Relaxed structures from a DFT study of these cases:
- a 2-atom In cluster on Mo(110), with half a layer of O in threefold hollows (2×1)
- a single In adatom on Mo(110), with half a layer of O in threefold hollows (2×1)
- a 3-atom In cluster on Mo(110), with half a layer of O in threefold hollows (2×1)
- a 4-atom In cluster on Mo(110), with half a layer of O in threefold hollows (2×1)
- a 5-atom In cluster on Mo(110), with half a layer of O in threefold hollows (2×1)
- a 6-atom In cluster on Mo(110), with half a layer of O in threefold hollows (2×1)

They can include metastable forms and reference structures, such as a clean host or a free molecule. Learned potentials proposed many of the starting structures, and made any amorphous part.

A slab (InMo64O8), relaxed in r2SCAN+rVV10 with the first 32 atoms held:
73
Lattice="10.8912 0 0 -3.6304 10.2683 0 0 0 26.3" pbc="T T F"
Mo 0.908 1.284 2
Mo 3.63 1.284 2
Mo 6.353 1.284 2
Mo 9.076 1.284 2
Mo 0 3.851 2
Mo 2.723 3.851 2
Mo 5.446 3.851 2
Mo 8.168 3.851 2
Mo -0.908 6.418 2
Mo 1.815 6.418 2
Mo 4.538 6.418 2
Mo 7.261 6.418 2
Mo -1.815 8.985 2
Mo 0.908 8.985 2
Mo 3.63 8.985 2
Mo 6.353 8.985 2
Mo 0 0 4.223
Mo 2.723 0 4.223
Mo 5.446 0 4.223
Mo 8.168 0 4.223
Mo -0.908 2.567 4.223
Mo 1.815 2.567 4.223
Mo 4.538 2.567 4.223
Mo 7.261 2.567 4.223
Mo -1.815 5.134 4.223
Mo 0.908 5.134 4.223
Mo 3.63 5.134 4.223
Mo 6.353 5.134 4.223
Mo -2.723 7.701 4.223
Mo 0 7.701 4.223
Mo 2.723 7.701 4.223
Mo 5.446 7.701 4.223
Mo 3.613 1.302 6.431
Mo 9.059 1.299 6.428
Mo 2.706 3.868 6.428
Mo 8.151 3.869 6.429
Mo 1.797 6.435 6.429
Mo 7.24 6.432 6.43
Mo 0.895 9.002 6.433
Mo 6.337 9 6.437
Mo 0.891 1.284 6.477
Mo 6.352 1.291 6.486
Mo -0.008 3.861 6.478
Mo 5.446 3.859 6.482
Mo -0.913 6.425 6.48
Mo 4.533 6.426 6.486
Mo -1.824 8.991 6.475
Mo 3.625 8.993 6.488
Mo 10.791 0.122 8.634
Mo 9.886 2.647 8.629
Mo 3.518 5.22 8.631
Mo 8.962 5.216 8.63
Mo 2.612 7.781 8.631
Mo 8.063 7.777 8.629
Mo 5.321 0.099 8.667
Mo 1.823 2.548 8.674
Mo 7.271 2.542 8.689
Mo 4.417 2.643 8.658
Mo 0.925 5.101 8.694
Mo 6.369 5.101 8.695
Mo 0.024 7.666 8.698
Mo 5.467 7.674 8.703
Mo -0.9 10.216 8.671
Mo 4.557 10.245 8.696
O 6.778 0.914 9.827
O 0.407 3.479 9.819
O 5.861 3.483 9.828
O -0.511 6.042 9.807
O 4.934 6.052 9.81
O -1.425 8.586 9.811
O 4.028 8.617 9.81
O 1.382 0.896 9.892
In 3.357 1.5 11.266

A slab (InMo64O8), relaxed in RPBE with the first 32 atoms held:
73
Lattice="10.8912 0 0 -3.6304 10.2683 0 0 0 26.3" pbc="T T F"
Mo 0.908 1.284 2
Mo 3.63 1.284 2
Mo 6.353 1.284 2
Mo 9.076 1.284 2
Mo 0 3.851 2
Mo 2.723 3.851 2
Mo 5.446 3.851 2
Mo 8.168 3.851 2
Mo -0.908 6.418 2
Mo 1.815 6.418 2
Mo 4.538 6.418 2
Mo 7.261 6.418 2
Mo -1.815 8.985 2
Mo 0.908 8.985 2
Mo 3.63 8.985 2
Mo 6.353 8.985 2
Mo 0 0 4.223
Mo 2.723 0 4.223
Mo 5.446 0 4.223
Mo 8.168 0 4.223
Mo -0.908 2.567 4.223
Mo 1.815 2.567 4.223
Mo 4.538 2.567 4.223
Mo 7.261 2.567 4.223
Mo -1.815 5.134 4.223
Mo 0.908 5.134 4.223
Mo 3.63 5.134 4.223
Mo 6.353 5.134 4.223
Mo -2.723 7.701 4.223
Mo 0 7.701 4.223
Mo 2.723 7.701 4.223
Mo 5.446 7.701 4.223
Mo 0.894 1.284 6.521
Mo 3.61 1.302 6.474
Mo 6.353 1.29 6.53
Mo 9.056 1.299 6.469
Mo -0.005 3.858 6.523
Mo 2.704 3.867 6.471
Mo 5.447 3.857 6.527
Mo 8.149 3.87 6.47
Mo -0.913 6.425 6.526
Mo 1.794 6.436 6.47
Mo 4.534 6.424 6.53
Mo 7.238 6.433 6.471
Mo -1.824 8.992 6.522
Mo 0.891 9.004 6.476
Mo 3.625 8.992 6.533
Mo 6.334 8.999 6.476
Mo 5.32 0.105 8.741
Mo 10.787 0.124 8.708
Mo 4.415 2.648 8.736
Mo 9.882 2.653 8.703
Mo 3.514 5.226 8.707
Mo 8.959 5.224 8.705
Mo 2.609 7.787 8.706
Mo 8.059 7.785 8.703
Mo 7.26 2.548 8.768
Mo 1.818 2.551 8.763
Mo 0.912 5.107 8.771
Mo 6.356 5.106 8.774
Mo 0.009 7.675 8.777
Mo 5.454 7.678 8.779
Mo -0.907 10.231 8.762
Mo 4.545 10.249 8.773
O 6.781 0.917 9.945
O 0.405 3.482 9.935
O -0.51 6.045 9.924
O 4.934 6.052 9.928
O -1.429 8.592 9.931
O 4.029 8.618 9.927
O 1.361 0.898 10.004
O 5.865 3.485 9.951
In 3.377 1.529 11.517

A slab (InMo64O8), relaxed in PBEsol with the first 32 atoms held:
73
Lattice="10.8912 0 0 -3.6304 10.2683 0 0 0 26.3" pbc="T T F"
Mo 0.908 1.284 2
Mo 3.63 1.284 2
Mo 6.353 1.284 2
Mo 9.076 1.284 2
Mo 0 3.851 2
Mo 2.723 3.851 2
Mo 5.446 3.851 2
Mo 8.168 3.851 2
Mo -0.908 6.418 2
Mo 1.815 6.418 2
Mo 4.538 6.418 2
Mo 7.261 6.418 2
Mo -1.815 8.985 2
Mo 0.908 8.985 2
Mo 3.63 8.985 2
Mo 6.353 8.985 2
Mo 0 0 4.223
Mo 2.723 0 4.223
Mo 5.446 0 4.223
Mo 8.168 0 4.223
Mo -0.908 2.567 4.223
Mo 1.815 2.567 4.223
Mo 4.538 2.567 4.223
Mo 7.261 2.567 4.223
Mo -1.815 5.134 4.223
Mo 0.908 5.134 4.223
Mo 3.63 5.134 4.223
Mo 6.353 5.134 4.223
Mo -2.723 7.701 4.223
Mo 0 7.701 4.223
Mo 2.723 7.701 4.223
Mo 5.446 7.701 4.223
Mo 3.611 1.302 6.412
Mo 9.058 1.299 6.41
Mo 2.705 3.868 6.41
Mo 8.15 3.869 6.41
Mo 1.797 6.436 6.41
Mo 7.239 6.432 6.411
Mo 0.894 9.003 6.416
Mo 6.336 9 6.418
Mo 0.89 1.285 6.453
Mo 6.352 1.292 6.461
Mo -0.008 3.86 6.455
Mo 5.445 3.86 6.457
Mo -0.916 6.426 6.457
Mo 4.531 6.427 6.462
Mo -1.827 8.992 6.45
Mo 3.622 8.995 6.466
Mo 5.328 0.111 8.627
Mo 10.799 0.129 8.594
Mo 7.262 2.546 8.643
Mo 1.813 2.551 8.637
Mo 4.425 2.655 8.611
Mo 9.89 2.656 8.586
Mo 0.914 5.107 8.647
Mo 6.358 5.106 8.649
Mo 3.524 5.231 8.591
Mo 8.969 5.224 8.589
Mo 2.618 7.791 8.59
Mo 8.067 7.785 8.582
Mo -0.91 10.221 8.63
Mo 4.548 10.248 8.65
Mo 0.012 7.672 8.65
Mo 5.453 7.678 8.654
O 1.377 0.896 9.844
O 6.79 0.914 9.785
O 0.412 3.482 9.774
O 5.875 3.482 9.784
O -0.502 6.043 9.763
O 4.946 6.051 9.767
O -1.415 8.582 9.767
O 4.04 8.618 9.768
In 3.438 1.498 11.175

A slab (In2Mo64O8), relaxed in r2SCAN+rVV10 with the first 32 atoms held:
74
Lattice="10.8912 0 0 -3.6304 10.2683 0 0 0 26.3" pbc="T T F"
Mo 0.908 1.284 2
Mo 3.63 1.284 2
Mo 6.353 1.284 2
Mo 9.076 1.284 2
Mo 0 3.851 2
Mo 2.723 3.851 2
Mo 5.446 3.851 2
Mo 8.168 3.851 2
Mo -0.908 6.418 2
Mo 1.815 6.418 2
Mo 4.538 6.418 2
Mo 7.261 6.418 2
Mo -1.815 8.985 2
Mo 0.908 8.985 2
Mo 3.63 8.985 2
Mo 6.353 8.985 2
Mo 0 0 4.223
Mo 2.723 0 4.223
Mo 5.446 0 4.223
Mo 8.168 0 4.223
Mo -0.908 2.567 4.223
Mo 1.815 2.567 4.223
Mo 4.538 2.567 4.223
Mo 7.261 2.567 4.223
Mo -1.815 5.134 4.223
Mo 0.908 5.134 4.223
Mo 3.63 5.134 4.223
Mo 6.353 5.134 4.223
Mo -2.723 7.701 4.223
Mo 0 7.701 4.223
Mo 2.723 7.701 4.223
Mo 5.446 7.701 4.223
Mo 3.617 1.299 6.432
Mo 9.06 1.3 6.435
Mo 2.706 3.87 6.428
Mo 8.15 3.867 6.428
Mo 1.799 6.434 6.426
Mo 7.242 6.432 6.428
Mo 0.898 9.004 6.433
Mo 6.336 9.002 6.434
Mo 0.894 1.283 6.469
Mo 6.347 1.294 6.497
Mo -0.008 3.852 6.476
Mo 5.447 3.866 6.484
Mo -0.911 6.423 6.473
Mo 4.546 6.429 6.473
Mo -1.825 8.986 6.466
Mo 3.625 8.997 6.487
Mo 10.791 0.1 8.633
Mo 9.892 2.669 8.627
Mo 3.518 5.235 8.642
Mo 8.976 5.207 8.629
Mo 2.612 7.78 8.629
Mo 8.06 7.778 8.62
Mo 5.325 0.094 8.68
Mo 1.82 2.517 8.668
Mo 7.272 2.541 8.691
Mo 4.417 2.653 8.659
Mo 0.922 5.106 8.677
Mo 6.363 5.1 8.693
Mo 0.02 7.657 8.691
Mo 5.462 7.668 8.692
Mo -0.9 10.208 8.661
Mo 4.557 10.242 8.699
O 6.787 0.911 9.836
O 5.874 3.475 9.839
O -0.505 6.034 9.814
O 4.966 6.051 9.829
O -1.428 8.567 9.805
O 4.03 8.614 9.81
O 1.359 0.863 9.879
O 0.463 3.448 9.881
In 2.478 4.171 11.236
In 3.447 1.213 11.251

A slab (In2Mo64O8), relaxed in r2SCAN+rVV10 with the first 32 atoms held:
74
Lattice="10.8912 0 0 -3.6304 10.2683 0 0 0 26.3" pbc="T T F"
Mo 0.908 1.284 2
Mo 3.63 1.284 2
Mo 6.353 1.284 2
Mo 9.076 1.284 2
Mo 0 3.851 2
Mo 2.723 3.851 2
Mo 5.446 3.851 2
Mo 8.168 3.851 2
Mo -0.908 6.418 2
Mo 1.815 6.418 2
Mo 4.538 6.418 2
Mo 7.261 6.418 2
Mo -1.815 8.985 2
Mo 0.908 8.985 2
Mo 3.63 8.985 2
Mo 6.353 8.985 2
Mo 0 0 4.223
Mo 2.723 0 4.223
Mo 5.446 0 4.223
Mo 8.168 0 4.223
Mo -0.908 2.567 4.223
Mo 1.815 2.567 4.223
Mo 4.538 2.567 4.223
Mo 7.261 2.567 4.223
Mo -1.815 5.134 4.223
Mo 0.908 5.134 4.223
Mo 3.63 5.134 4.223
Mo 6.353 5.134 4.223
Mo -2.723 7.701 4.223
Mo 0 7.701 4.223
Mo 2.723 7.701 4.223
Mo 5.446 7.701 4.223
Mo 3.613 1.301 6.427
Mo 9.059 1.303 6.429
Mo 2.704 3.866 6.428
Mo 8.152 3.868 6.427
Mo 1.799 6.436 6.434
Mo 7.25 6.438 6.434
Mo 0.892 9.002 6.434
Mo 6.341 9.002 6.433
Mo 0.907 1.298 6.485
Mo 6.343 1.287 6.477
Mo 0.006 3.862 6.476
Mo 5.44 3.858 6.474
Mo -0.914 6.43 6.489
Mo 4.528 6.42 6.467
Mo -1.821 8.996 6.498
Mo 3.616 8.986 6.47
Mo 5.353 0.107 8.628
Mo 4.439 2.643 8.63
Mo 9.872 2.665 8.646
Mo 3.521 5.214 8.623
Mo 8.964 5.218 8.632
Mo 2.622 7.804 8.634
Mo 10.77 0.089 8.662
Mo 1.827 2.534 8.694
Mo 7.276 2.541 8.678
Mo 0.925 5.101 8.694
Mo 6.374 5.092 8.693
Mo 5.454 7.643 8.663
Mo 0.02 7.675 8.7
Mo 8.048 7.794 8.682
Mo -0.894 10.243 8.693
Mo 4.543 10.221 8.669
O 1.337 0.912 9.84
O 0.427 3.484 9.831
O 5.852 3.468 9.816
O -0.505 6.049 9.812
O 4.928 6.005 9.807
O -1.379 8.615 9.837
O 6.819 0.881 9.887
O 4.084 8.568 9.882
In 8.782 1.624 11.25
In 6.154 8.934 11.253

A slab (In2Mo64O8), relaxed in RPBE with the first 32 atoms held:
74
Lattice="10.8912 0 0 -3.6304 10.2683 0 0 0 26.3" pbc="T T F"
Mo 0.908 1.284 2
Mo 3.63 1.284 2
Mo 6.353 1.284 2
Mo 9.076 1.284 2
Mo 0 3.851 2
Mo 2.723 3.851 2
Mo 5.446 3.851 2
Mo 8.168 3.851 2
Mo -0.908 6.418 2
Mo 1.815 6.418 2
Mo 4.538 6.418 2
Mo 7.261 6.418 2
Mo -1.815 8.985 2
Mo 0.908 8.985 2
Mo 3.63 8.985 2
Mo 6.353 8.985 2
Mo 0 0 4.223
Mo 2.723 0 4.223
Mo 5.446 0 4.223
Mo 8.168 0 4.223
Mo -0.908 2.567 4.223
Mo 1.815 2.567 4.223
Mo 4.538 2.567 4.223
Mo 7.261 2.567 4.223
Mo -1.815 5.134 4.223
Mo 0.908 5.134 4.223
Mo 3.63 5.134 4.223
Mo 6.353 5.134 4.223
Mo -2.723 7.701 4.223
Mo 0 7.701 4.223
Mo 2.723 7.701 4.223
Mo 5.446 7.701 4.223
Mo 0.895 1.285 6.517
Mo 3.613 1.302 6.481
Mo 6.348 1.293 6.541
Mo 9.057 1.3 6.473
Mo -0.007 3.852 6.52
Mo 2.704 3.867 6.476
Mo 5.447 3.862 6.528
Mo 8.149 3.869 6.467
Mo -0.912 6.424 6.52
Mo 1.795 6.436 6.468
Mo 4.544 6.426 6.518
Mo 7.239 6.434 6.467
Mo -1.825 8.988 6.513
Mo 0.893 9.006 6.477
Mo 3.625 8.994 6.533
Mo 6.335 9.002 6.472
Mo 10.787 0.106 8.708
Mo 4.416 2.661 8.747
Mo 9.887 2.676 8.7
Mo 3.514 5.24 8.712
Mo 8.972 5.22 8.702
Mo 2.607 7.787 8.71
Mo 8.057 7.79 8.697
Mo 5.322 0.1 8.753
Mo 1.822 2.53 8.777
Mo 7.266 2.545 8.77
Mo 0.915 5.109 8.764
Mo 6.354 5.106 8.773
Mo 0.008 7.666 8.772
Mo 5.451 7.672 8.77
Mo -0.907 10.222 8.752
Mo 4.545 10.245 8.777
O -0.503 6.038 9.933
O -1.426 8.574 9.929
O 4.035 8.614 9.931
O 1.344 0.868 9.991
O 6.792 0.917 9.956
O 0.443 3.456 9.993
O 5.886 3.481 9.961
O 4.969 6.051 9.951
In 3.57 1.168 11.482
In 2.508 4.313 11.493

A slab (In2Mo64O8), relaxed in PBEsol with the first 32 atoms held:
74
Lattice="10.8912 0 0 -3.6304 10.2683 0 0 0 26.3" pbc="T T F"
Mo 0.908 1.284 2
Mo 3.63 1.284 2
Mo 6.353 1.284 2
Mo 9.076 1.284 2
Mo 0 3.851 2
Mo 2.723 3.851 2
Mo 5.446 3.851 2
Mo 8.168 3.851 2
Mo -0.908 6.418 2
Mo 1.815 6.418 2
Mo 4.538 6.418 2
Mo 7.261 6.418 2
Mo -1.815 8.985 2
Mo 0.908 8.985 2
Mo 3.63 8.985 2
Mo 6.353 8.985 2
Mo 0 0 4.223
Mo 2.723 0 4.223
Mo 5.446 0 4.223
Mo 8.168 0 4.223
Mo -0.908 2.567 4.223
Mo 1.815 2.567 4.223
Mo 4.538 2.567 4.223
Mo 7.261 2.567 4.223
Mo -1.815 5.134 4.223
Mo 0.908 5.134 4.223
Mo 3.63 5.134 4.223
Mo 6.353 5.134 4.223
Mo -2.723 7.701 4.223
Mo 0 7.701 4.223
Mo 2.723 7.701 4.223
Mo 5.446 7.701 4.223
Mo 0.893 1.286 6.447
Mo 3.614 1.3 6.414
Mo 9.06 1.302 6.414
Mo 2.704 3.871 6.411
Mo 8.149 3.868 6.408
Mo 1.797 6.436 6.409
Mo 4.543 6.431 6.45
Mo 7.241 6.433 6.409
Mo -1.828 8.987 6.444
Mo 0.896 9.007 6.418
Mo 6.336 9.003 6.413
Mo 6.344 1.295 6.476
Mo -0.01 3.855 6.455
Mo 5.444 3.866 6.461
Mo -0.914 6.425 6.453
Mo 3.621 8.999 6.466
Mo 5.329 0.108 8.645
Mo 10.793 0.109 8.591
Mo 1.807 2.518 8.63
Mo 7.266 2.544 8.648
Mo 4.424 2.669 8.62
Mo 9.894 2.68 8.588
Mo 0.912 5.108 8.642
Mo 6.355 5.105 8.649
Mo 8.98 5.218 8.588
Mo 3.523 5.251 8.601
Mo 0.009 7.662 8.648
Mo 5.45 7.671 8.646
Mo 2.616 7.794 8.594
Mo 8.063 7.79 8.578
Mo -0.914 10.213 8.624
Mo 4.546 10.244 8.654
O 1.355 0.867 9.834
O 6.802 0.915 9.797
O 0.46 3.449 9.836
O 5.892 3.48 9.797
O -0.496 6.036 9.774
O 4.984 6.054 9.79
O -1.416 8.569 9.767
O 4.045 8.615 9.771
In 3.524 1.237 11.162
In 2.545 4.191 11.164

A slab (In3Mo64O8), relaxed in r2SCAN+rVV10 with the first 32 atoms held:
75
Lattice="10.8912 0 0 -3.6304 10.2683 0 0 0 26.3" pbc="T T F"
Mo 0.908 1.284 2
Mo 3.63 1.284 2
Mo 6.353 1.284 2
Mo 9.076 1.284 2
Mo 0 3.851 2
Mo 2.723 3.851 2
Mo 5.446 3.851 2
Mo 8.168 3.851 2
Mo -0.908 6.418 2
Mo 1.815 6.418 2
Mo 4.538 6.418 2
Mo 7.261 6.418 2
Mo -1.815 8.985 2
Mo 0.908 8.985 2
Mo 3.63 8.985 2
Mo 6.353 8.985 2
Mo 0 0 4.223
Mo 2.723 0 4.223
Mo 5.446 0 4.223
Mo 8.168 0 4.223
Mo -0.908 2.567 4.223
Mo 1.815 2.567 4.223
Mo 4.538 2.567 4.223
Mo 7.261 2.567 4.223
Mo -1.815 5.134 4.223
Mo 0.908 5.134 4.223
Mo 3.63 5.134 4.223
Mo 6.353 5.134 4.223
Mo -2.723 7.701 4.223
Mo 0 7.701 4.223
Mo 2.723 7.701 4.223
Mo 5.446 7.701 4.223
Mo 3.615 1.302 6.43
Mo 9.057 1.298 6.429
Mo 2.714 3.87 6.43
Mo 8.153 3.868 6.433
Mo 1.804 6.437 6.431
Mo 7.247 6.437 6.435
Mo 0.893 9.003 6.427
Mo 6.338 9.004 6.435
Mo 0.902 1.285 6.474
Mo 6.356 1.3 6.485
Mo -0.008 3.851 6.461
Mo 5.451 3.87 6.477
Mo -0.919 6.415 6.466
Mo 4.531 6.431 6.499
Mo -1.826 8.986 6.469
Mo 3.63 9.002 6.489
Mo 10.793 0.096 8.633
Mo 9.882 2.639 8.621
Mo 4.428 2.667 8.639
Mo 8.975 5.232 8.634
Mo 8.073 7.793 8.629
Mo 5.332 0.097 8.667
Mo 1.828 2.539 8.675
Mo 7.272 2.529 8.695
Mo 0.906 5.071 8.654
Mo 6.37 5.097 8.693
Mo 3.512 5.22 8.677
Mo 0.003 7.648 8.659
Mo 5.462 7.669 8.7
Mo 2.601 7.805 8.656
Mo -0.903 10.219 8.662
Mo 4.548 10.234 8.694
O 6.786 0.908 9.846
O 0.395 3.43 9.817
O 5.88 3.479 9.834
O 4.969 6.04 9.835
O 4.07 8.602 9.844
O 1.363 0.875 9.875
O -0.465 5.992 9.874
O -1.363 8.564 9.886
In 0.628 9.083 11.247
In 3.32 1.703 11.27
In 1.669 6.232 11.268

A slab (In3Mo64O8), relaxed in RPBE with the first 32 atoms held:
75
Lattice="10.8912 0 0 -3.6304 10.2683 0 0 0 26.3" pbc="T T F"
Mo 0.908 1.284 2
Mo 3.63 1.284 2
Mo 6.353 1.284 2
Mo 9.076 1.284 2
Mo 0 3.851 2
Mo 2.723 3.851 2
Mo 5.446 3.851 2
Mo 8.168 3.851 2
Mo -0.908 6.418 2
Mo 1.815 6.418 2
Mo 4.538 6.418 2
Mo 7.261 6.418 2
Mo -1.815 8.985 2
Mo 0.908 8.985 2
Mo 3.63 8.985 2
Mo 6.353 8.985 2
Mo 0 0 4.223
Mo 2.723 0 4.223
Mo 5.446 0 4.223
Mo 8.168 0 4.223
Mo -0.908 2.567 4.223
Mo 1.815 2.567 4.223
Mo 4.538 2.567 4.223
Mo 7.261 2.567 4.223
Mo -1.815 5.134 4.223
Mo 0.908 5.134 4.223
Mo 3.63 5.134 4.223
Mo 6.353 5.134 4.223
Mo -2.723 7.701 4.223
Mo 0 7.701 4.223
Mo 2.723 7.701 4.223
Mo 5.446 7.701 4.223
Mo 0.903 1.285 6.518
Mo 3.612 1.301 6.476
Mo 6.355 1.294 6.528
Mo 9.056 1.301 6.464
Mo -0.007 3.853 6.508
Mo 2.708 3.872 6.473
Mo 5.45 3.865 6.52
Mo 8.149 3.869 6.468
Mo -0.916 6.42 6.514
Mo 1.8 6.438 6.477
Mo 4.532 6.429 6.542
Mo 7.244 6.438 6.471
Mo -1.822 8.987 6.518
Mo 0.89 9.004 6.48
Mo 3.63 8.999 6.534
Mo 6.335 9.004 6.471
Mo 5.33 0.102 8.744
Mo 10.789 0.101 8.701
Mo 4.424 2.668 8.707
Mo 9.879 2.653 8.694
Mo 0.899 5.082 8.745
Mo 8.967 5.235 8.703
Mo 2.601 7.803 8.741
Mo 8.066 7.803 8.702
Mo 1.822 2.54 8.764
Mo 7.263 2.532 8.772
Mo 6.356 5.099 8.771
Mo 3.506 5.225 8.752
Mo 0 7.654 8.767
Mo 5.453 7.671 8.778
Mo -0.903 10.229 8.771
Mo 4.542 10.236 8.771
O 0.393 3.436 9.939
O 1.34 0.882 9.984
O 6.799 0.911 9.963
O 5.88 3.477 9.953
O -0.488 5.991 9.975
O 4.978 6.044 9.96
O -1.382 8.567 9.996
O 4.08 8.608 9.965
In 0.774 9.09 11.449
In 3.353 1.837 11.528
In 1.891 6.093 11.501

A slab (In3Mo64O8), relaxed in PBEsol with the first 32 atoms held:
75
Lattice="10.8912 0 0 -3.6304 10.2683 0 0 0 26.3" pbc="T T F"
Mo 0.908 1.284 2
Mo 3.63 1.284 2
Mo 6.353 1.284 2
Mo 9.076 1.284 2
Mo 0 3.851 2
Mo 2.723 3.851 2
Mo 5.446 3.851 2
Mo 8.168 3.851 2
Mo -0.908 6.418 2
Mo 1.815 6.418 2
Mo 4.538 6.418 2
Mo 7.261 6.418 2
Mo -1.815 8.985 2
Mo 0.908 8.985 2
Mo 3.63 8.985 2
Mo 6.353 8.985 2
Mo 0 0 4.223
Mo 2.723 0 4.223
Mo 5.446 0 4.223
Mo 8.168 0 4.223
Mo -0.908 2.567 4.223
Mo 1.815 2.567 4.223
Mo 4.538 2.567 4.223
Mo 7.261 2.567 4.223
Mo -1.815 5.134 4.223
Mo 0.908 5.134 4.223
Mo 3.63 5.134 4.223
Mo 6.353 5.134 4.223
Mo -2.723 7.701 4.223
Mo 0 7.701 4.223
Mo 2.723 7.701 4.223
Mo 5.446 7.701 4.223
Mo 3.615 1.305 6.412
Mo 9.056 1.299 6.406
Mo -0.01 3.852 6.438
Mo 2.711 3.874 6.414
Mo 8.151 3.87 6.412
Mo -0.92 6.417 6.442
Mo 1.802 6.439 6.414
Mo 7.246 6.439 6.411
Mo -1.826 8.988 6.447
Mo 0.891 9.006 6.412
Mo 6.336 9.004 6.412
Mo 0.901 1.286 6.452
Mo 6.353 1.301 6.46
Mo 5.447 3.872 6.454
Mo 4.527 6.431 6.477
Mo 3.627 9.002 6.467
Mo 5.337 0.111 8.632
Mo 10.798 0.105 8.589
Mo 1.816 2.539 8.637
Mo 7.263 2.531 8.647
Mo 9.884 2.648 8.576
Mo 4.433 2.679 8.599
Mo 0.891 5.071 8.616
Mo 6.361 5.099 8.647
Mo 3.515 5.238 8.643
Mo 8.977 5.244 8.588
Mo -0.01 7.646 8.625
Mo 2.607 7.819 8.623
Mo 8.074 7.801 8.585
Mo -0.912 10.22 8.628
Mo 4.543 10.237 8.648
Mo 5.456 7.672 8.654
O 1.362 0.875 9.83
O 6.808 0.913 9.802
O 0.401 3.43 9.776
O 5.898 3.481 9.793
O -0.465 5.994 9.831
O 4.987 6.043 9.794
O -1.368 8.566 9.84
O 4.092 8.609 9.802
In 3.382 1.716 11.197
In 1.741 6.251 11.18
In 0.696 9.096 11.166

A slab (In4Mo64O8), relaxed in r2SCAN+rVV10 with the first 32 atoms held:
76
Lattice="10.8912 0 0 -3.6304 10.2683 0 0 0 26.3" pbc="T T F"
Mo 0.908 1.284 2
Mo 3.63 1.284 2
Mo 6.353 1.284 2
Mo 9.076 1.284 2
Mo 0 3.851 2
Mo 2.723 3.851 2
Mo 5.446 3.851 2
Mo 8.168 3.851 2
Mo -0.908 6.418 2
Mo 1.815 6.418 2
Mo 4.538 6.418 2
Mo 7.261 6.418 2
Mo -1.815 8.985 2
Mo 0.908 8.985 2
Mo 3.63 8.985 2
Mo 6.353 8.985 2
Mo 0 0 4.223
Mo 2.723 0 4.223
Mo 5.446 0 4.223
Mo 8.168 0 4.223
Mo -0.908 2.567 4.223
Mo 1.815 2.567 4.223
Mo 4.538 2.567 4.223
Mo 7.261 2.567 4.223
Mo -1.815 5.134 4.223
Mo 0.908 5.134 4.223
Mo 3.63 5.134 4.223
Mo 6.353 5.134 4.223
Mo -2.723 7.701 4.223
Mo 0 7.701 4.223
Mo 2.723 7.701 4.223
Mo 5.446 7.701 4.223
Mo 3.617 1.302 6.431
Mo 9.059 1.297 6.425
Mo 2.715 3.871 6.433
Mo 8.152 3.871 6.428
Mo 1.807 6.44 6.431
Mo 7.244 6.44 6.428
Mo 0.894 9.009 6.428
Mo 6.339 9.005 6.437
Mo 0.9 1.288 6.482
Mo 6.358 1.301 6.483
Mo -0.003 3.852 6.459
Mo 5.446 3.871 6.478
Mo -0.91 6.423 6.456
Mo 4.534 6.429 6.5
Mo -1.827 8.987 6.472
Mo 3.631 9.003 6.49
Mo 10.793 0.103 8.64
Mo 4.426 2.668 8.643
Mo 9.875 2.65 8.606
Mo 0.904 5.068 8.64
Mo 8.952 5.237 8.611
Mo 8.07 7.796 8.633
Mo 5.332 0.097 8.664
Mo 1.831 2.543 8.686
Mo 7.273 2.519 8.703
Mo 6.373 5.097 8.698
Mo 3.511 5.226 8.694
Mo -0.01 7.625 8.665
Mo 5.465 7.667 8.702
Mo 2.601 7.799 8.662
Mo -0.897 10.217 8.674
Mo 4.551 10.228 8.699
O 5.881 3.474 9.84
O 4.982 6.039 9.846
O 4.077 8.604 9.849
O 1.366 0.868 9.888
O 6.783 0.899 9.852
O 0.429 3.421 9.886
O -0.442 5.974 9.922
O -1.363 8.558 9.891
In 0.647 9.09 11.242
In 3.272 1.707 11.296
In 1.742 6.244 11.257
In -1.121 4.226 11.499

A slab (In4Mo64O8), relaxed in r2SCAN+rVV10 with the first 32 atoms held:
76
Lattice="10.8912 0 0 -3.6304 10.2683 0 0 0 26.3" pbc="T T F"
Mo 0.908 1.284 2
Mo 3.63 1.284 2
Mo 6.353 1.284 2
Mo 9.076 1.284 2
Mo 0 3.851 2
Mo 2.723 3.851 2
Mo 5.446 3.851 2
Mo 8.168 3.851 2
Mo -0.908 6.418 2
Mo 1.815 6.418 2
Mo 4.538 6.418 2
Mo 7.261 6.418 2
Mo -1.815 8.985 2
Mo 0.908 8.985 2
Mo 3.63 8.985 2
Mo 6.353 8.985 2
Mo 0 0 4.223
Mo 2.723 0 4.223
Mo 5.446 0 4.223
Mo 8.168 0 4.223
Mo -0.908 2.567 4.223
Mo 1.815 2.567 4.223
Mo 4.538 2.567 4.223
Mo 7.261 2.567 4.223
Mo -1.815 5.134 4.223
Mo 0.908 5.134 4.223
Mo 3.63 5.134 4.223
Mo 6.353 5.134 4.223
Mo -2.723 7.701 4.223
Mo 0 7.701 4.223
Mo 2.723 7.701 4.223
Mo 5.446 7.701 4.223
Mo 3.618 1.306 6.431
Mo 9.059 1.3 6.432
Mo 2.712 3.869 6.433
Mo 8.153 3.866 6.432
Mo 1.804 6.437 6.435
Mo 7.245 6.439 6.429
Mo 0.893 9.007 6.428
Mo 6.334 9.006 6.429
Mo 0.901 1.285 6.479
Mo 6.355 1.299 6.487
Mo -0.009 3.855 6.47
Mo 5.452 3.871 6.477
Mo -0.91 6.417 6.461
Mo 4.528 6.43 6.496
Mo -1.816 8.993 6.459
Mo 3.634 9 6.487
Mo 10.793 0.096 8.638
Mo 9.88 2.641 8.627
Mo 4.426 2.672 8.638
Mo 8.966 5.239 8.618
Mo 8.051 7.803 8.602
Mo 5.333 0.088 8.673
Mo 1.829 2.535 8.686
Mo 7.271 2.519 8.701
Mo 0.904 5.069 8.673
Mo 6.37 5.084 8.701
Mo 3.515 5.222 8.679
Mo 0.003 7.639 8.659
Mo 5.465 7.666 8.705
Mo 2.601 7.813 8.661
Mo -0.912 10.197 8.671
Mo 4.55 10.23 8.697
O 0.398 3.424 9.829
O 5.878 3.464 9.845
O 4.981 6.033 9.845
O 1.362 0.87 9.88
O 6.787 0.902 9.852
O -0.446 5.984 9.932
O -1.346 8.545 9.94
O 4.083 8.6 9.854
In 3.345 1.687 11.268
In 1.832 6.238 11.259
In 0.676 9.068 11.271
In -2.171 6.77 11.466
